Calculated properties

formula, symmetry, system, method, remark, result
ordered WGe₀.₂Si₁.₈, #42, -, PBE, -, mean atomic volume 13.9 Å3/atom
AuCu₅Sn₆, #164, +1.5% biaxial strain parallel to (101̄0), PET-OMat-S (machine-learned potential), -, mean atomic volume 20.4 Å3/atom
BaSr₂Ti₃O₉, #65, -, PBE, -, electron effective mass m* 0.59 m₀
Sr₂NbSnO₆, #83, -, PBE, -, mean atomic volume 14.3 Å3/atom
GeBiInS₄, #119, -, PBE, -, density of states within about 0.2 eV of the Fermi energy 0.118 states/eV per atom
MgAu₃, #221, -, WC, -, density of states within about 0.2 eV of the Fermi energy 0.324 states/eV per atom
YScN₂, #123, uniaxial [110] strain of +1.6%, optB86b-vdW, doubtful: the gap is so narrow that the bands may be crossed or inverted, calculated E_g^dir 0.018 eV
ordered Sn₀.₇₅Si₀.₂₅Te₂, #164, -, HSE06, -, calculated energy gap 0.00 eV